compound	space group	case	lab value	method	remark	result
Al$_3$Ni$_2$Co$_3$Ti$_2$	P4mm	pressure: 2 GPa	-	PET-OMat-S (machine-learned potential)	-	volume 12.3 Å³ per atom
CaIrO3-type Al$_2$O$_3$	-	pressure: 1.5 GPa	Al2O3 (sapphire, R-3c) at ambient pressure: band gap = 8.86 eV (perpendicular orientation)	r²SCAN	-	calculated smallest direct gap 5.681 eV
Pd8Sn3	C2/m	-	-	r²SCAN	-	energy of formation -0.48 eV per atom
Y4P3Bi	Pm-3m	at 2 GPa	-	r²SCAN	-	volume 24.5 Å³ per atom
Mg2InO4	I4/mmm	-	-	MACE-MPA-0 (machine-learned potential)	without LO-TO splitting	top optical phonon 709 cm⁻¹
Cr$_3$Ti$_5$C$_2$N$_2$	C2	-	-	PET-OMat-S (machine-learned potential)	-	lowest optical phonon at the zone centre (negative if imaginary) -50.76 cm⁻¹
V$_2$Ag$_3$LiK$_2$O$_8$	P$\bar{4}$	+2% (001) biaxial strain, out-of-plane dimension fixed	-	HSE06	-	calculated band gap 3.14 eV
ordered PbSe$_{0.8}$Te$_{0.2}$	P6$_3$/mmc	-	-	PBEsol	-	mean electron mass 0.20 electron masses